CSi (F-43m) (pure shear stress on the (001) plane in the [110] direction) was studied in DFT-r2SCAN, where its shortest Si-C distance (among the unstrained crystal's neighbours, at the highest stress) equals 1.78 Å and its longest Si-C distance (among the unstrained crystal's neighbours, at the highest stress) equals 2.20 Å.